DFT results

compound; symmetry; case; theory; result
Li2MoOF5; Cm; -; DFT (r2SCAN); "cell parameter a 4.894 Å; b-axis lattice constant 8.583 Å; lattice parameter c 4.518 Å"
InSbSe; Cm; tellurium replacing selenium (Te_Se) (site 2 of 2), 1 in 12; r2SCAN+D3(BJ); "cell parameter a 16.06 Å; b-axis lattice constant 4.079 Å; lattice parameter c 6.853 Å; average distance from the impurity site to the 3 nearest atoms 2.829 Å; change in average atomic volume 1.082 %"
Mg2AuAg; Fm-3m; lithium replacing magnesium (Li_Mg), 1 in 16; DFT (r2SCAN); "cell parameter a 6.543 Å; average distance from the impurity site to the 8 nearest atoms 2.802 Å; change in average atomic volume -0.778 %"
NbS2; P-6m2; phosphorus replacing sulfur (P_S) (site 3 of 4), 1 in 24; r2SCAN+D3(BJ); "cell parameter a 3.341 Å; lattice parameter c 23.64 Å; average distance from the impurity site to the 3 nearest atoms 2.462 Å; change in average atomic volume -1.277 %"
ordered In1.5Al0.5Se3; Cm; -; r2SCAN+D3(BJ); "cell parameter a 6.875 Å; b-axis lattice constant 3.922 Å; lattice parameter c 19.30 Å"
MgLaNO; Pmc2_1; aluminum replacing magnesium (Al_Mg), 1 in 8; DFT (r2SCAN); "cell parameter a 3.924 Å; b-axis lattice constant 5.971 Å; lattice parameter c 5.504 Å; average distance from the impurity site to the 4 nearest atoms 1.870 Å; change in average atomic volume -1.678 %"
CaYPt2; Fm-3m; aluminum replacing platinum (Al_Pt), 1 in 16; DFT (r2SCAN); "cell parameter a 6.951 Å; average distance from the impurity site to the 8 nearest atoms 3.082 Å; change in average atomic volume 0.951 %"
tetragonal LaVO4; I41/amd; Se substituting for V, 1 in 8; DFT (r2SCAN); "cell parameter a 7.461 Å; lattice parameter c 6.559 Å; average distance from the impurity site to the 4 nearest atoms 1.641 Å; change in average atomic volume 0.071 %"
W3MoS3Se5; Pm; -; r2SCAN+D3(BJ); "cell parameter a 5.620 Å; b-axis lattice constant 3.249 Å; lattice parameter c 12.90 Å"
Zr3Pt5; P4/mmm; -; DFT (r2SCAN); "cell parameter a 3.499 Å; lattice parameter c 11.62 Å"
Ti3NbGe5Si3; P2; -; DFT (r2SCAN); "cell parameter a 4.933 Å; b-axis lattice constant 8.491 Å; lattice parameter c 5.008 Å"
Cu2HgSiSTe3; Cm; -; DFT (r2SCAN); "cell parameter a 8.463 Å; b-axis lattice constant 8.514 Å; lattice parameter c 7.037 Å"